Al(CH3)F2 on Al-terminated D0₂₃-ZrAl3(110); r²SCAN+rVV10//rev-vdW-DF2 (remark: the same calculation in rev-vdW-DF2 missed its lab check on binding energies); adsorption free energy in the harmonic approximation at 200 °C and 10 Pa: -0.92 eV; adsorption free energy in the harmonic approximation at 300 °C and 10 Pa: -0.65 eV; adsorption free energy in the harmonic approximation at 400 °C and 10 Pa: -0.39 eV
cyclo[CH2CH2CH2CHCH]* on Al/Ru-terminated RuAl(110); r²SCAN+rVV10//rev-vdW-DF2 (remark: the same calculation in rev-vdW-DF2 missed its lab check on binding energies; the slab's lower magnetic state isn't used); adsorption free energy in the harmonic approximation at 200 °C and 10 Pa: -0.28 eV; adsorption free energy in the harmonic approximation at 300 °C and 10 Pa: -0.01 eV; adsorption free energy in the harmonic approximation at 400 °C and 10 Pa: 0.26 eV
AlH2(dmap) adsorbed on Al-terminated Ni2Al3(10-11), dmap: 1-dimethylamino-2-propoxide; rev-vdW-DF2 (remark: this method missed its lab check on binding energies); adsorption free energy in the harmonic approximation at 200 °C and 10 Pa: -1.03 eV; adsorption free energy in the harmonic approximation at 300 °C and 10 Pa: -0.73 eV; adsorption free energy in the harmonic approximation at 400 °C and 10 Pa: -0.43 eV
RhCl(CO)2 on Rh(100); r²SCAN+rVV10//rev-vdW-DF2 (remark: the same calculation in rev-vdW-DF2 missed its lab check on binding energies; some starts fell apart, so it may be short-lived); adsorption free energy in the harmonic approximation at 200 °C and 10 Pa: -3.20 eV; adsorption free energy in the harmonic approximation at 300 °C and 10 Pa: -2.92 eV; adsorption free energy in the harmonic approximation at 400 °C and 10 Pa: -2.65 eV
AlH(CH3)Cl on the θ-CuAl2(101) surface terminated by Al and Cu; optB88-vdW//rev-vdW-DF2 (remark: the same calculation in rev-vdW-DF2 missed its lab check on binding energies); adsorption free energy in the harmonic approximation at 200 °C and 10 Pa: -0.12 eV; adsorption free energy in the harmonic approximation at 300 °C and 10 Pa: 0.15 eV; adsorption free energy in the harmonic approximation at 400 °C and 10 Pa: 0.41 eV
AlH(CH3)Cl adspecies on the Al termination of NiAl(100); optB88-vdW//rev-vdW-DF2 (remark: the same calculation in rev-vdW-DF2 missed its lab check on binding energies); adsorption free energy in the harmonic approximation at 200 °C and 10 Pa: -1.21 eV; adsorption free energy in the harmonic approximation at 300 °C and 10 Pa: -0.95 eV; adsorption free energy in the harmonic approximation at 400 °C and 10 Pa: -0.68 eV